Simulation summary

1. clean bixbyite Y2O3(111) surface, surface Y atom (bonded to 5 O, and to Cl of the adsorbate; 1.1 Å below the adsorbate-free surface's top heavy atom; Y-O 2.17 to 2.31 Å, Y-adsorbate Cl 2.74 Å; one of 4 alike) beside reacted HfCl4 (split into Cl3Hf (on O and Y) and Cl (on Y)), θ = 0.52 nm⁻²: PBEsol ΔSCF on r²SCAN+rVV10 geometries (remark: its lab check passed, but had no case like this; its calibration, in a metal, may not carry over; other products may be lower; less sure for a transition metal in a compound) E_B(Y 3d5/2) (adsorbate-free surface E_vac = 0, calibrated to one experimental line) 160.74 eV